Simulation summary

## Co6YGe6 [P6/mmm]
PET-OMat-S (machine-learned potential) results
lowest q = 0 optical phonon frequency ν_opt (minus sign if imaginary): -82.69 cm⁻¹

## CuAu-type InCuSe2, +1% biaxial strain in the (001) plane
r2SCAN results
lowest q = 0 optical phonon frequency ν_opt (minus sign if imaginary): 41.85 cm⁻¹

## HfZrTi2Si4 [Pmmm]
PET-MAD-S 1.6 (machine-learned potential) results
lowest q = 0 optical phonon frequency ν_opt (minus sign if imaginary): -56.54 cm⁻¹

## Sc2O3 [R-3c], -2% uniaxial strain along [1-100]
PET-OMat-S (machine-learned potential) results
lowest q = 0 optical phonon frequency ν_opt (minus sign if imaginary): 190.6 cm⁻¹

## Ag2BiGaO4 [P-3m1]
MACE-MPA-0 (machine-learned potential) results
lowest q = 0 optical phonon frequency ν_opt (minus sign if imaginary): 28.80 cm⁻¹

## PdCo2Fe2 [R3m]
MACE-MPA-0 (machine-learned potential) results
lowest q = 0 optical phonon frequency ν_opt (minus sign if imaginary): 66.31 cm⁻¹

## zinc-blende InSb, +2% biaxial strain in the (001) plane
PET-OMat-S (machine-learned potential) results
lowest q = 0 optical phonon frequency ν_opt (minus sign if imaginary): 156.3 cm⁻¹

## defect chalcopyrite Ga2CdSe4
PBEsol results
lowest q = 0 optical phonon frequency ν_opt (minus sign if imaginary): 63.57 cm⁻¹
average ε∞: 7.791
long-wavelength index of refraction (isotropic average): 2.791
expt.: electronic permittivity 6.2 (along c)